Within the study of adsorption in HSE06 (starting from r2SCAN's structures), the (001) surface of HfTiAs (I4/mmm) is found to have an energy of adsorption of NH from the Heyd–Scuseria–Ernzerhof (HSE06) functional of -0.64 eV, an energy of adsorption of N2 from the Heyd–Scuseria–Ernzerhof (HSE06) functional of -0.89 eV and an adsorption energy of NH relative to that of N2 at the HSE06 level of 0.25 eV.